Calculated properties

Q: What does r²SCAN+rVV10 give for SrCaSeS in R3m, #160?
A: The elastic stiffness C11 is 98.8 GPa, the elastic stiffness C12 is 27.7 GPa, the elastic stiffness C13 is 35.1 GPa, the elastic stiffness C33 is 92.7 GPa, the elastic stiffness C44 is 44.6 GPa and the elastic stiffness C14 is 10.9 GPa.